Calculated properties

With HSE, we obtain for the (110) surface of GaTaO4 (C2/m) (3.6 Å film) an electron affinity χ of 3.10 eV. With HSE06+D3(BJ), we obtain for a 2D slab of FeCa2O3Br (P4/nmm) (2 layers) (remark: not the ground state; doubtful) an electron affinity χ of 4.39 eV. With GGA-PBEsol, we obtain for the (100) surface of HgTl4S2 (P-1) (15.5 Å film) an electron affinity χ of 3.46 eV. Calculations on the (110) surface of SrBiBS4 (C2/m) (11.2 Å film) with r²SCAN+D3(BJ)-ATM+SOC yield an electron affinity χ of 3.68 eV. Calculations on AlGaAsSb(100) surface (Pmm2) (10.5 Å film) with HISS yield an electron affinity χ of 4.09 eV. With r²SCAN, we obtain for ZnLiNaTe2(11-20) surface (P3m1) (8.8 Å film) an electron affinity χ of 2.84 eV. With GGA-PBEsol, we obtain for PbLiCsSe2(001) surface (C2/m) (9.8 Å film) an electron affinity χ of 2.32 eV. Calculations on Ti3Ca2O8(110) surface (C2/m) (10.4 Å film) with GGA-PBEsol yield an electron affinity χ of 3.13 eV. With GGA-PBEsol, we obtain for calcium nitride bromide(11-20) surface (R-3m) (5.5 Å film) an electron affinity χ of 2.33 eV. With r²SCAN, we obtain for the (110) surface of MnGa2O4 (C2/m) (14.3 Å film) (remark: not the ground state) an electron affinity χ of 3.81 eV. With HSE, we obtain for Cd2Tl3I7(010) surface (Pbam) (22.1 Å film) an electron affinity χ of 3.50 eV. Calculations on the (110) surface of LaNbO4 (Cmc21) (7.6 Å film) with HSEsol yield an electron affinity χ of 1.79 eV. Calculations on a 2D slab of PtSnHfSe6 (Cm) (1 layer) with r²SCAN+D3(BJ)-ATM yield an electron affinity χ of 4.85 eV. With LDA, we obtain for tetragonal yttrium niobate(001) surface (I41/a) (5.4 Å film) an electron affinity χ of 3.27 eV. Calculations on the (100) surface of KPbF2Br (Cmcm) (8.9 Å film) with HISS yield an electron affinity χ of 1.89 eV. Calculations on the (010) surface of Bi3PS3 (P21/m) (10.2 Å film) with N12-SX yield an electron affinity χ of 4.33 eV. With BEEF-vdW, we obtain for Zn2BeMgO4(100) surface (I-42m) (6.6 Å film) an electron affinity χ of 5.94 eV. With LAK, we obtain for Pb2SSe(110) surface (I41/amd) (10.6 Å film) an electron affinity χ of 4.12 eV. With TM, we obtain for the (010) surface of Ca2GaGeAs (P21/m) (8.3 Å film) an electron affinity χ of 3.61 eV. With HISS, we obtain for a sheet of NpO2F2 (R-3m) (1 layer) an electron affinity χ of 5.59 eV. Calculations on CoAsO4(110) surface (Imma) (6.0 Å film) with HSE yield an electron affinity χ of 4.19 eV. With r²SCAN, we obtain for wolframite-type gallium niobate(001) surface (7.4 Å film) an electron affinity χ of 3.95 eV. With GGA-PBEsol, we obtain for AlGa3SeTe5(010) surface (Cm) (6.2 Å film) an electron affinity χ of 4.30 eV. Calculations on CaKBrI2(010) surface (P21/m) (9.1 Å film) with MVS yield an electron affinity χ of 1.59 eV.